First-principles data

We ran optB88-vdW//rev-vdW-DF2 on Si2Cl6 adsorbed on the Si-terminated (10-12) face of TaSi2 after preadsorption of 6.5 CH3 species per nm² (1.53 nm² cell) (remark: the same calculation in rev-vdW-DF2 missed its lab check on clean surfaces; the surface itself rearranges) and found that its E_ads (negative if bound) is -0.68 eV and its shift in adsorption energy vs. the clean surface (positive if weaker) is -0.01 eV.
When MeOH adsorbed on a free monolayer of MoSe2 (coverage 0.66 per nm², intact) is calculated with rev-vdW-DF2//r2SCAN+rVV10 (remark: not checked against measurements), the adsorption energy E_ads (negative = exothermic) is -0.21 eV.
We ran ωB97M-V//r2SCAN+rVV10 on W(CO)6 on a free-standing WS2 monolayer (coverage 0.72 per nm², intact) (remark: not checked against measurements) and found that its adsorption energy E_ads (negative = exothermic) is -0.45 eV.
We ran optB88-vdW//rev-vdW-DF2 on adsorbed 1,5-cyclooctadiene on Rh(100) (cod: 1,5-cyclooctadiene) (remark: the same calculation in rev-vdW-DF2 missed its lab check) and found that its E_ads (negative if bound) is -2.28 eV and its formation energy relative to CH4(g) and H2(g) is 5.84 eV.
When HF adsorbed on Ru/Si-terminated CsCl-type RuSi(110) precovered with 15.4 F per nm² (0.97 nm² cell) is calculated with r2SCAN+rVV10//rev-vdW-DF2 (remark: the same calculation in rev-vdW-DF2 missed its lab check on clean surfaces; the surface itself rearranges; the layer rearranges into a lower form than its reference; an adsorbed state may be short-lived; the layer has a lower arrangement that the search missed; the search may have missed a lower arrangement of the layer; may include a further rebuilding of the surface; the layer is metastable), the E_ads (negative if bound) is -0.24 eV and the shift in adsorption energy vs. the clean surface (positive if weaker) is -0.03 eV.
When aniline adsorbed on bare amorphous HfO2 (coverage 0.84 per nm², intact) is calculated with rev-vdW-DF2//r2SCAN+rVV10 (remark: not checked against measurements; one small patch, and a learned potential made the glass), the adsorption energy E_ads (negative = exothermic) is -1.85 eV.
We ran rev-vdW-DF2 on Si2H6 adsorbed on Si-terminated NiSi2(111) precovered with 1.7 PF3 per nm² (1.15 nm² cell) (remark: this method missed its lab check on clean surfaces) and found that its E_ads (negative if bound) is -0.42 eV and its shift in adsorption energy vs. the clean surface (positive if weaker) is -0.06 eV.
When SiH3Cl on δ-Ni2Si(100) in the b < a < c setting, Ni-terminated, precovered with CH2CHCH2 (2.9 nm⁻²) (1.05 nm² cell) is calculated with rev-vdW-DF2 (remark: this method missed its lab check on clean surfaces; the layer rearranges into a higher form than its reference, and a lower one may exist), the E_ads (negative if bound) is -1.11 eV.
When SiH3Cl on Ni/Si-terminated NiSi(111) in the presence of preadsorbed CO (8.6 × 10¹⁴ cm⁻²) (1.16 nm² cell) is calculated with rev-vdW-DF2 (remark: this method missed its lab check on clean surfaces; the surface itself rearranges), the E_ads (negative if bound) is -0.40 eV and the shift in adsorption energy vs. the clean surface (positive if weaker) is -0.05 eV.
When SiH2I2 adsorbed on the Si-terminated (10-12) face of NbSi2 after preadsorption of 3.9 N(CH3)2 species per nm² (1.53 nm² cell) is calculated with rev-vdW-DF2 (remark: this method missed its lab check on clean surfaces; an adsorbed state may be short-lived; it may split as it lands), the E_ads (negative if bound) is -0.38 eV.
We ran rev-vdW-DF2 on Sn(NMe2)4 adsorbed on clean Cu(100) (coverage 0.99 per nm², intact) (remark: the same calculation in r2SCAN+rVV10 missed its lab check; partly dissociated, with a bond stretched by over 18%; at best metastable, as a reacted form is lower in r2SCAN+rVV10) and found that its adsorption energy E_ads (negative = exothermic) is -2.31 eV.
We ran RPBE-D3//r2SCAN+rVV10 on SiH3(NMe2) adsorbed on zinc-blende ZnS(110), with one H2S for each top Zn, a third of them split into SH and H (coverage 0.82 per nm², intact) (remark: not checked against measurements; the surface is metastable, as it has a lower form; at best metastable, as a reacted form is lower in r2SCAN+rVV10) and found that its adsorption energy E_ads (negative = exothermic) is -0.53 eV.